First-principles data

We ran PBEsol on HSE06 geometries on a Lu–Ti defect pair (LuHf–TiHf) in baddeleyite-type hafnium dioxide (charge +1, spin 1, about C1 symmetry, nucleus: O with 1 Ti at 1.82 Å, 1 Hf at 2.20 Å and 1 Lu at 2.26 Å, 2.59 Å from the atom with the most spin) and found that its ¹⁷O hyperfine coupling (A$_{xx}$ + A$_{yy}$ + A$_{zz}$)/3 is -3.86 MHz, its A$_{dip}$(¹⁷O) (A∥ = A$_{iso}$ + 2A_dip) is -9.45 MHz, its quadrupolar coupling constant χ of oxygen-17 is -2.18 MHz and its atomic spin population (Voronoi partitioning) is 0.127 electrons.